Computed values

Within GGA-PBEsol, the (010) surface of TlHClBr (Cm) (15.0 Å film) is found to have an ionization potential of 6.10 eV.
Within rVV10, a sheet of ZrSnS4 (Pmc21) (1 layer) is found to have an ionization potential of 6.72 eV.
A nanosheet of SnTi2Hf2S10 (C2/m) (2 layers thick) was studied in r2SCAN+D3(BJ), where its ionization potential equals 6.62 eV.
a Sn2CaTe3(10-10) slab (P-3m1) (11.6 Å thick) was studied in GGA-PBEsol, where its ionization potential equals 4.77 eV.
Within r²SCAN, a SnGe4SSe4(11-20) slab (R3m) (3.9 Å thick) is found to have an ionization potential of 5.04 eV.
Within HSE, a ZnCd3Se3Te(010) slab (Cm) (8.6 Å thick) is found to have an ionization potential of 6.20 eV.
Within HSE, a half-Heusler RhTiSb(110) slab (8.6 Å thick) is found to have an ionization potential of 4.57 eV.
a Sn2Pb2MgSe5(010) slab (Imm2) (12.0 Å thick) was studied in HSEsol, where its ionization potential equals 4.55 eV.
A neutral Se vacancy (site 6 of 6) in a sheet of BiScSb2Se6 (20 atoms per supercell) was studied in HSE (remark: doubtful), where its ionization potential equals 5.24 eV.
a BiGaCsH(11-20) slab (P3m1) (13.6 Å thick) was studied in MGGAC, where its ionization potential equals 3.95 eV.
A nanosheet of SnPbTe2 (Amm2) (2 layers thick) was studied in DFT-LDA (remark: doubtful), where its ionization potential equals 4.08 eV.
Within HSEsol, the (100) surface of In4GaN5 (Imm2) (5.2 Å film) is found to have an ionization potential of 5.71 eV.
Within r2SCAN+D3(BJ), I incorporated on the S sublattice (site 3 of 5) in a sheet of Mo3S5Te (1 of 15 replaced) (remark: doubtful) is found to have an ionization potential of 4.20 eV.
Within r²SCAN, a (110) slab of calcium squarate (CaC4O4) (I4_1/amd) (9.7 Å thick) is found to have an ionization potential of 7.13 eV.
Within r2SCAN+D4, the (100) surface of MgCd2Hg2S5 (I-4m2) (8.3 Å film) is found to have an ionization potential of 6.09 eV.
a CuYCaTe3(010) slab (P2_1/m) (8.4 Å thick) was studied in GGA-PBEsol, where its ionization potential equals 4.79 eV.
Within r2SCAN+rVV10, the (001) surface of AgBO2 (C2/c) (3.8 Å film) is found to have an ionization potential of 6.52 eV.
The (110) surface of K3CrH6 (Fm-3m) (11.9 Å film) was studied in HSE12s, where its ionization potential equals 5.30 eV.
an In2PBi(110) slab (I-42d) (8.9 Å thick) was studied in DFT-LDA, where its ionization potential equals 4.84 eV.
an Al3In2P3As2(010) slab (Cm) (6.1 Å thick) was studied in r²SCAN, where its ionization potential equals 5.63 eV.
Within HSE, a (100) slab of potassium cuprate(III) (KCuO2) (Cmcm) (8.9 Å thick) is found to have an ionization potential of 4.89 eV.
A sheet of LaH2I (R-3m) (2 layers) was studied in MGGAC, where its ionization potential equals 6.75 eV.
A nanosheet of CuTeSeCl (P2_1/c) (thickness 1 layer) was studied in DFT-LDA, where its ionization potential equals 5.33 eV.
The (110) surface of cubic Rb3Bi (Fm-3m) (15.8 Å film) was studied in MS-PBEl, where its ionization potential equals 2.38 eV.